DFT results

formula	space group	case	theory	remark	result
H/Si₀.₅Ge₀.₅(100)-(2×1) at a coverage of 1 H per dimer atom	-	recoil ejection of H from the surface, single recoil event of 3.324 eV, outermost H knocked outward at 0° to the surface normal, 1 H-Ge bond to the substrate, 1.22 nm² supercell at 0 K	r²SCAN molecular dynamics	-	upward displacement of the H atom at 2.26 fs 0.53 Å; upward displacement of the H atom at 5.23 fs 1.05 Å; upward displacement of the H atom at 9.63 fs 1.56 Å; upward displacement of the H atom at 15.85 fs 2.05 Å
4H-SiC	P63mc	vacancy of C next to interstitial H, 4H polytype, charge 0, spin 1/2, on the quasi-cubic site of C, about Cs symmetry, nucleus: C with 4 Si at 1.88 to 1.91 Å, 4.82 Å from the atom with the most spin	r²SCAN on HSE06 geometries	-	net unpaired spin inside the atomic Voronoi polyhedron 0.041 electrons
monoclinic ZrO₂	No. 14	N substitutional on O (N_O), charge 0, spin 1/2, on the O site with 3 Zr at a mean 2.09 Å, about C1 symmetry, nucleus: Zr with 6 O at 2.07 to 2.28 Å and 1 N at 2.12 Å, 2.12 Å from the atom with the most spin	PBEsol on HSE06 geometries	this charge is never the stable one; the isotropic part is numerically unsure by about 3 MHz; the isotropic part lacks core polarization	⁹¹Zr isotropic hyperfine coupling constant 11.1 MHz
reaction intermediate of ZnCl₂ + Al(CH₃)₃ → Zn(CH₃)Cl + Al(CH₃)₂Cl (ligand exchange, gas phase)	-	spin singlet, original and newly formed bonds coexisting	r²SCAN-D4//ωB97X-D3(BJ)	not checked against measurements	relative enthalpy at 298 K (vs. separated reactants) -104.2 kJ/mol